DFT results

titanium(IV) oxide (C2/m) was studied in r2SCAN+U, where its bulk modulus equals 189 GPa. In experiments on TiO2 (rutile, P42/mnm), the bulk modulus is 211.5 GPa (adiabatic).
Ba4Ni21Ga11 (Pmm2) was studied in r2SCAN meta-GGA, where its bulk modulus equals 72 GPa.
Within r2SCAN meta-GGA, ScRhGe (P-62m) is found to have a bulk modulus of 143 GPa.
Zr21Si6C6N22 (P-3m1) was studied in DFT (PBEsol), where its bulk modulus equals 255 GPa.
Pd6In2B (P6_3mc) was studied in DFT (PBEsol), where its bulk modulus equals 172 GPa.
Within r2SCAN+rVV10, Pb2HfO6 (Pbcn) is found to have a bulk modulus of 147 GPa.
Si2C (P42/ncm) was studied in r2SCAN meta-GGA, where its bulk modulus equals 153 GPa.
Within r2SCAN+U, Ba2CaCrO6 (P2_1/m) is found to have a bulk modulus of 39 GPa.
TiHg2 (I4/mmm) was studied in r2SCAN meta-GGA, where its bulk modulus equals 89 GPa.
Within r2SCAN meta-GGA, Co3Ni (P6_3/mmc) is found to have a bulk modulus of 228 GPa.
Ca5Mg4Ge4 (I4/m) was studied in r2SCAN meta-GGA, where its bulk modulus equals 46 GPa.
Ba8Sr8Ca7GdTaMo7O48 (P1) was studied in r2SCAN meta-GGA, where its bulk modulus equals 123 GPa.
Within DFT (PBEsol), ZrRuB (Pmma) is found to have a bulk modulus of 239 GPa.
K8HC13O(OH)7 (P-1) was studied in r2SCAN+rVV10, where its bulk modulus equals 39 GPa.
GeV2MoO10 (P2_1) was studied in r2SCAN+U, where its bulk modulus equals 56 GPa.
Within r2SCAN+U, Ni37Ir2O40 (P-1) is found to have a bulk modulus of 207 GPa.